| formula | symmetry | system | method | remark | result |
|---|---|---|---|---|---|
| non-crystalline InGaZnO4 | - | O atom (bonded to 1 Ga and 2 Zn; to 2 Ga and 2 Zn without the defect; 1.68 Å from the defect) at interstitial H (charge -1; as a hydroxyl; nearest metals Ga at 2.2 Å, Zn at 2.3 Å, Ga at 2.7 Å, Ga at 2.7 Å and In at 3.0 Å) | r2SCAN meta-GGA | such values missed their lab check; a learned potential made the glass; metals trap two of the electrons, and in HSE06 such forms are almost never as stable as charge +1 | ¹⁷O QCC (C_Q) 4.21 MHz; quadrupolar asymmetry 0.79 |
| α-aluminum(III) oxide | R-3c | hydrogen-vacancy pair (H_i–V_O), charge -3, C1 symmetry, local vibrational mode: the 2nd highest of 3 | PBEsol at r2SCAN's lattice | - | harm. freq. 1486 1/cm |